{"compound": "low-cristobalite SiO2(101) (single-silanol coverage: 4.9 nm⁻²)", "system": "band of the antisymmetric Si-C stretch of CH3 bonded to Si (mixed with the motion of the slab's own bonds; rock of CH3 bonded to Si; 2 modes per cell) at the reacting site before the step O-SiMe3* + MoO2Cl2 → O-MoO2Cl* + SiMe3Cl (earlier: SiMe3(NMe2) binds at O-H and loses NMe2 as HNMe2), cell area 1.6 nm²", "method": "r2SCAN+rVV10", "remark": "less sure, as it couples to atoms that were held", "relative weight of the specified vibration in the band [%]": 27}